DFT results

Al3BaMg [I-4m2, No. 119] by DFT-PBEsol => density of states within about 0.2 eV of the Fermi level 0.358 states/eV per atom, shear modulus (Hill average) 35.74 GPa, Young's modulus (Hill average) 86.11 GPa, elastic constant C11 82.44 GPa, elastic constant C12 27.43 GPa, elastic constant C13 32.52 GPa
PdPtRuV [Pmmm, No. 47] by DFT-HSE06 => density of states within about 0.2 eV of the Fermi level 0.643 states/eV per atom, mean Fermi velocity 4.140 10⁵ m/s
Ge2Nb [I4/mmm, No. 139] by DFT-HSE06 => density of states within about 0.2 eV of the Fermi level 0.252 states/eV per atom, mean Fermi velocity 8.435 10⁵ m/s, shear modulus (Hill average) 120.5 GPa, Young's modulus (Hill average) 288.7 GPa, elastic constant C11 242.7 GPa, elastic constant C12 138.7 GPa
W5Pb [Cmmm] by DFT-HSE06 => density of states within about 0.2 eV of the Fermi level 0.566 states/eV per atom
AgSnY [F-43m, No. 216] by DFT (LDA) => density of states within about 0.2 eV of the Fermi level 0.128 states/eV per atom
GeLuNi4 [F-43m, No. 216] by HSE12s => density of states within about 0.2 eV of the Fermi level 0.488 states/eV per atom, elastic constant C11 183.8 GPa, elastic constant C12 140.3 GPa, elastic constant C44 -153.4 GPa
GaHfZr4 [P4/mmm, No. 123] by DFT-HSE06 => density of states within about 0.2 eV of the Fermi level 0.870 states/eV per atom
AgZn2Zr [F-43m, No. 216] by DFT-PBEsol => density of states within about 0.2 eV of the Fermi level 0.369 states/eV per atom, mean Fermi velocity 6.288 10⁵ m/s, shear modulus (Hill average) 29.32 GPa, Young's modulus (Hill average) 81.29 GPa, elastic constant C11 137.0 GPa, elastic constant C12 110.1 GPa
Cu2Ru [Immm, No. 71] by DFT (LDA) => density of states within about 0.2 eV of the Fermi level 1.028 states/eV per atom, mean Fermi velocity 3.661 10⁵ m/s, Drude plasma energy (mean over directions) 6.346 eV, resistivity times mean free path, ρλ (mean over directions) 5.805 10⁻¹⁶ Ω m²
delafossite CoO2Pt, -1.2% biaxial strain parallel to (0001) by v2-sregTM (remark: doubtful: the average over energy may be far from the value at the Fermi level itself, and can even change the other way) => density of states within about 0.2 eV of the Fermi level 0.152 states/eV per atom
body-centered tetragonal Sn [I4/mmm, No. 139] by DFT-r2SCAN => density of states within about 0.2 eV of the Fermi level 0.522 states/eV per atom, mean Fermi velocity 15.56 10⁵ m/s
VSnTaS6 [P3m1] by PBEsol+SOC => density of states within about 0.2 eV of the Fermi level 0.377 states/eV per atom, largest spin moment on one atom 1.125 μB, largest orbital moment on one atom, in size 0.014 μB
CCa2Ge2Mn2 [C2/m, No. 12] by DFT (LDA) => density of states within about 0.2 eV of the Fermi level 0.756 states/eV per atom, spin polarisation near the Fermi level -41.06 %, largest spin moment on one atom 1.260 μB
AlCu4Zn [C2/m, No. 12] by DFT-r2SCAN (remark: doubtful: it relaxed to a cell whose proportions differ from the given one's by over 8%) => density of states within about 0.2 eV of the Fermi level 0.251 states/eV per atom, shear modulus (Hill average) 42.35 GPa, Young's modulus (Hill average) 115.8 GPa, Poisson's ratio (Hill average) 0.367, longitudinal speed of sound in a polycrystal 5.061 km/s, transverse speed of sound in a polycrystal 2.323 km/s
HfAg5 [P4/mmm], +2% biaxial strain in the (001) plane by HSEsol => density of states within about 0.2 eV of the Fermi level 0.483 states/eV per atom, mean in-plane stress, positive in tension 1.199 GPa
CuNiCo4 [F-43m], on the lattice of TiNiCo4 by DFT-r2SCAN => density of states within about 0.2 eV of the Fermi level 0.894 states/eV per atom, spin polarisation near the Fermi level -69.71 %, largest spin moment on one atom 2.025 μB
SnTeZr [P4/nmm, No. 129] by DFT-PBEsol => density of states within about 0.2 eV of the Fermi level 0.262 states/eV per atom, shear modulus (Hill average) 59.67 GPa, Young's modulus (Hill average) 147.6 GPa, elastic constant C11 153.3 GPa, elastic constant C12 76.30 GPa, elastic constant C13 48.69 GPa
CuNiRu2 [R-3m, No. 166] by TM => density of states within about 0.2 eV of the Fermi level 1.234 states/eV per atom, mean Fermi velocity 3.229 10⁵ m/s
GaRuZn [Pmmm, No. 47], lattice parameters set to MgRuGa values by DFT-r2SCAN => density of states within about 0.2 eV of the Fermi level 0.509 states/eV per atom, mean Fermi velocity 5.545 10⁵ m/s, Drude plasma energy (mean over directions) 5.539 eV, resistivity times mean free path, ρλ (mean over directions) 11.62 10⁻¹⁶ Ω m²
PbO2 [I41/amd] by DFT-PBEsol => density of states within about 0.2 eV of the Fermi level 0.536 states/eV per atom, shear modulus (Hill average) 24.44 GPa, Young's modulus (Hill average) 68.06 GPa, elastic constant C11 181.0 GPa, elastic constant C12 48.38 GPa, elastic constant C13 90.15 GPa
Mn2NbTa [P4/mmm, No. 123], lattice parameters set to HfNbMn2 values by rev-vdW-DF2 => density of states within about 0.2 eV of the Fermi level 0.319 states/eV per atom
Ge2Ru [C2/m, No. 12] by mBEEF => density of states within about 0.2 eV of the Fermi level 0.151 states/eV per atom
L12 Cu3Pt by WC+SOC => density of states within about 0.2 eV of the Fermi level 0.496 states/eV per atom, mean Fermi velocity 5.274 10⁵ m/s
SrPtAs [P63/mmc] by HSE12s => density of states within about 0.2 eV of the Fermi level 0.561 states/eV per atom
MoPt3 [P4/mmm, No. 123] by BEEF-vdW => density of states within about 0.2 eV of the Fermi level 0.777 states/eV per atom, mean Fermi velocity 5.387 10⁵ m/s
Hf3Zn2In [P4/mmm] by WC => density of states within about 0.2 eV of the Fermi level 0.763 states/eV per atom
LaTiRh2Zn [I-4m2], on the lattice of LaTiPt2Zn by DFT-PBEsol => density of states within about 0.2 eV of the Fermi level 0.709 states/eV per atom
Co3Ni2Pd [P-6m2, No. 187], -1% biaxial strain parallel to (11-20) by HISS (remark: doubtful: the cell isn't fully relaxed) => density of states within about 0.2 eV of the Fermi level 0.303 states/eV per atom, spin polarisation near the Fermi level -20.38 %, largest spin moment on one atom 2.056 μB, energy relative to the unstrained cell -101.7 meV/atom, mean in-plane stress, positive in tension 0.608 GPa
Ga3TiZn3 [R-3m, No. 166] by HSEsol => density of states within about 0.2 eV of the Fermi level 0.233 states/eV per atom
Si2W [Fddd, No. 70] by DFT-HSE06 => density of states within about 0.2 eV of the Fermi level 0.160 states/eV per atom
Y4LaAl5 [P4/mmm], on the lattice of Y4ScAl5 by DFT-PBEsol => density of states within about 0.2 eV of the Fermi level 0.315 states/eV per atom
AgAuZn2Zr2 [P-6m2, No. 187], pressurized to 7.5 GPa by SOGGA => density of states within about 0.2 eV of the Fermi level 0.478 states/eV per atom